[r²SCAN] zinc-blende AlAs [F-43m, cubic], substitutional Rh impurity at the Al site (remark: this charge state isn't settled): shortest Rh–As separation, defect charge 0 = 2.40 angstrom, rhodium displacement from the lattice site in the 0 charge state = 0.23 angstrom, shortest Rh–As separation, defect charge -1 = 2.45 angstrom, rhodium displacement from the lattice site in the -1 charge state = 0.03 angstrom
[r²SCAN with semicore states] a-InGaZnO4 (cooling rate 270 K/ps), O atom (bonded to 3 In and 1 Zn at 1.97 to 2.32 Å), no defects, quench #4 (remark: such values missed their lab check; a learned potential made the glass): nuclear quadrupole coupling constant C_Q of ¹⁷O = 2.23 MHz
[HSE06 on r²SCAN geometries] CdTe [F-43m, cubic], (111) coherent twin boundary, rotation twin: electron potential-energy step across the fault, towards the cation face = 0.008 eV
[optB88-vdW//rev-vdW-DF2] the reaction HCOOH* → HCO* + OH* on W(110) (remark: not checked against measurements): surface reaction energy ΔE, each adsorbate in its own cell = -1.44 eV